Simulation summary

Q: What does DFT (PBEsol) give for YCo2Ge2 in No. 139?
A: The density of states within about 0.2 eV of the Fermi level is 0.646 states/eV per atom.

Task: estimate the DFT (r2SCAN) result for WC2 in No. 166.
Answer: density of states within about 0.2 eV of the Fermi level 0.219 states/eV per atom

Task: estimate the DFT (PBEsol) result for AuPd in P-6m2.
Answer: density of states within about 0.2 eV of the Fermi level 0.643 states/eV per atom, mean Fermi velocity 5.163 10⁵ m/s, Drude plasma energy (mean over directions) 5.905 eV, Drude plasma energy (in the basal plane) 6.280 eV, Drude plasma energy (along c) 5.071 eV and resistivity times mean free path, ρλ (mean over directions) 8.865 10⁻¹⁶ Ω m²

Task: estimate the DFT (r2SCAN) result for Nb4Ti2Mo3 in No. 164.
Answer: density of states within about 0.2 eV of the Fermi level 1.145 states/eV per atom

Task: estimate the DFT (LDA) result for Mo2Al in No. 139.
Answer: density of states within about 0.2 eV of the Fermi level 0.794 states/eV per atom and mean Fermi velocity 3.443 10⁵ m/s

Task: estimate the DFT (PBEsol) result for MgLaZnIn2 in I4mm.
Answer: density of states within about 0.2 eV of the Fermi level 0.297 states/eV per atom, shear modulus (Hill average) 32.39 GPa, Young's modulus (Hill average) 81.56 GPa, elastic constant C11 90.96 GPa, elastic constant C12 33.48 GPa and elastic constant C13 45.20 GPa

Task: estimate the DFT (LDA) result for HfCr5Ga2 in P-4m2.
Answer: density of states within about 0.2 eV of the Fermi level 0.880 states/eV per atom

Q: What does DFT (LDA) give for Hf4ZnGeC2 in No. 187 (on the lattice of Hf4AuGeC2) (remark: doubtful: the average over energy may be far from the value at the Fermi level itself, and can even change the other way)?
A: The density of states within about 0.2 eV of the Fermi level is 0.468 states/eV per atom.

Q: What does hybrid DFT (HSE06) give for CaCdSn in No. 186?
A: The density of states within about 0.2 eV of the Fermi level is 0.072 states/eV per atom.

Task: estimate the DFT (r2SCAN) result for Ag2TlGaO4 in P-3m1.
Answer: density of states within about 0.2 eV of the Fermi level 0.173 states/eV per atom

Task: estimate the DFT (r2SCAN) result for TaNbZn in No. 129.
Answer: density of states within about 0.2 eV of the Fermi level 0.923 states/eV per atom, Drude plasma energy (mean over directions) 4.452 eV, Drude plasma energy (in the basal plane) 4.940 eV, Drude plasma energy (along c) 3.265 eV, resistivity times mean free path, ρλ (mean over directions) 10.29 10⁻¹⁶ Ω m² and resistivity times mean free path, ρλ (in the basal plane) 8.547 10⁻¹⁶ Ω m²

Q: What does DFT (LDA) give for IrCuZnSn in I-4m2?
A: The density of states within about 0.2 eV of the Fermi level is 0.383 states/eV per atom and the mean Fermi velocity is 4.707 10⁵ m/s.

Task: estimate the hybrid DFT (HSE06) result for CaScSe2 in No. 123 (on the lattice of CaYSe2).
Answer: density of states within about 0.2 eV of the Fermi level 0.366 states/eV per atom and mean Fermi velocity 6.037 10⁵ m/s

Q: What does AM05 give for AgAl5 in No. 1 (remark: doubtful)?
A: The density of states within about 0.2 eV of the Fermi level is 0.371 states/eV per atom.

Q: What does DFT (r2SCAN) give for BeCdGe2Bi4 in No. 82?
A: The density of states within about 0.2 eV of the Fermi level is 0.089 states/eV per atom.

Task: estimate the DFT (PBEsol) result for TaCr2SiC4 in No. 156 (at 4.5 GPa).
Answer: density of states within about 0.2 eV of the Fermi level 0.435 states/eV per atom, spin polarisation near the Fermi level 16.52 % and largest spin moment on one atom 1.424 μB